Computed values

[r²SCAN] 180° domain wall on the (112̄0) plane in wurtzite GaP, the armchair inversion boundary, at -3% biaxial strain across the polar axis (remark: not checked against measurements): domain wall energy density = 356.5 mJ/m², domain-wall migration barrier per unit area = 344.3 mJ/m², polarization change across the domain wall = 199.8 μC/cm²
[scalar-relativistic PBE0] free pair of neutral beryllium and krypton atoms, lowest electronic state found, head-on collision, by centre-of-mass energy (remark: not checked against measurements): r_min(E = 1000 eV) = 0.3338 angstrom, r_min(E = 3000 eV) = 0.1957 angstrom
[harmonic transition-state theory on optB88-vdW//rev-vdW-DF2] the reaction Si(CH3)3(OC(CF3)(CHC(CF3)(O)))* → hfac* + Si(CH3)3* on Ru(0001), hfac: hexafluoroacetylacetonate (remark: the same calculation in rev-vdW-DF2 missed its lab check on barriers): 200 °C forward rate constant, log10(k/s⁻¹) = 0.6, 300 °C forward rate constant, log10(k/s⁻¹) = 2.5, 400 °C forward rate constant, log10(k/s⁻¹) = 3.9, lg(k_rev/s⁻¹) at 300 °C, site-normalised, unit coverages = 4.1, log10 of the reaction probability per gas-surface collision at 300 °C = 0.0
[ωB97M-V//ωB97X-D3(BJ)] gaseous La(iPrCp)3, name: tris(isopropylcyclopentadienyl)lanthanum: energy change of the cation on relaxation from the neutral geometry (with rearrangement) = -0.32 eV
[LDA on r²SCAN+rVV10 geometries] a shorted capacitor of polar (Pca21) Hf0.5Zr0.5O2 (001) between W(110) electrodes, 8 cation planes thick, ordered alloy, bcc W strained to fit the film, abrupt single-domain model, polarization counted from cubic fluorite, with 1 O added for each outermost cation at its top interface, polarized away from the top interface (remark: the same calculation in HSE06 missed its lab check): electron injection barrier at the electrode from which the polarization points away = 1.77 eV, electron SBH at the interface on the head side of the polarization vector = 1.57 eV, E_F − E_V at the interface that the polarisation points away from = 2.23 eV, hole barrier height for polarization directed toward the interface = 2.43 eV
[HISS] V_O near the a-SiO₂/a-InGaZnO₄ interface, 0.8 Å into the amorphous InGaZnO4 from interface 1, at a site bonded to 1 Ga + 1 In + 1 Si, Fermi level at the VBM of amorphous InGaZnO4, against O2 molecules (remark: one site in one model; not checked against measurements): formation energy (q = +1) = 2.06 eV, formation energy (q = 0) = 5.32 eV
[rev-vdW-DF2] CH₂C on O-precovered Ir(111) (3.9 O/nm²), 1.03 nm² cell: minimum adsorbate–surface C–Ir distance = 1.99 angstrom, C–C bond distance in the adsorbate = 1.41 angstrom, C-H bond length of the adsorbed species = 1.09 angstrom
[PBEsol] Co in P63/mmc, free-standing 0.45 nm diameter [0001] nanowire, 6 atoms per repeat, 300 K, current along the wire (remark: not checked against measurements): ballistic conductance = 4.74 G₀, Sharvin conductance per unit area = 2.35 ×10¹⁵ S/m², ballistic conductance per unit area relative to bulk = 1.69, electrical conductivity normalized to the bulk value for the same constant relaxation time = 1.80, majority-spin fraction of the ballistic conductance = 32 %